Simulation summary

Formula  Case  Theory  Remark  ¹⁷O NMR quadrupolar coupling parameter C_Q [MHz]  EFG asymmetry parameter η
amorphous InGaZnO4 of low density (5.24 g/cm³)  O atom (bonded to 3 Ga at 1.85 to 1.89 Å), defect-free, quenched sample 8  r²SCAN  such values missed their lab check; a learned potential made the glass  5.75  0.08